DFT results

formula	symmetry	case	method	volume [Å³/atom]
ordered Hg<sub>0.25</sub>Zn<sub>0.75</sub>S	Cm	pressurized to 1 GPa	Stillinger-Weber (force field)	20.9
AgCuCdSiSe<sub>4</sub>	I-4	-	AM05	23.6